N trapped at a vacancy of C in hexagonal V₂AlC in P6₃/mmc (N at a site neighboring 6 V) was studied in r2SCAN+rVV10 on rescaled r2SCAN geometries (remark: not checked against measurements), where its binding energy of interstitial N to the vacancy (positive if they attract, without zero-point energy) equals 3.17 eV and its binding energy of interstitial N to the vacancy (positive if they attract, with zero-point energy from r2SCAN) equals 3.17 eV. Within PBEsol on rescaled r2SCAN geometries, N trapped at a vacancy of W in trigonal W₂C in P3̄1m (N with 5 W and 2 C neighbors) (remark: not checked against measurements; the lowest interstitial has a host atom off its site, which may take a high barrier to reach; in the undisturbed crystal it would dissolve less, bind to vacancies more strongly and perhaps move faster) is found to have a binding energy of interstitial N to the vacancy (positive if they attract, without zero-point energy) of 0.91 eV and a binding energy of interstitial N to the vacancy (positive if they attract, with zero-point energy from r2SCAN) of 0.90 eV. N trapped at a vacancy of Si in hexagonal VSi₂ in P6₂22 (N with 1 Si and 3 V neighbors) was studied in DFT-r2SCAN (remark: not checked against measurements), where its binding energy of interstitial N to the vacancy (positive if they attract, without zero-point energy) equals 1.41 eV and its binding energy of interstitial N to the vacancy (positive if they attract, with zero-point energy) equals 1.44 eV.